Computed values

CaMg$_{14}$O$_{16}$Zn [#47] / DFT (r2SCAN) / field gradient Vzz (Ca) -4.13 ×10²¹ V/m² / field gradient's asymmetry (Ca) 0.07 / quadrupole coupling size (Ca) 4.07 MHz / highest NQR line (Ca) 0.872 MHz / field gradient Vzz (Zn) -5.77 ×10²¹ V/m² / field gradient's asymmetry (Zn) 0.36
La$_2$O$_{10}$Te$_2$W [#15] / DFT (r2SCAN) / field gradient Vzz (Te) -45.7 ×10²¹ V/m² / field gradient's asymmetry (Te) 0.10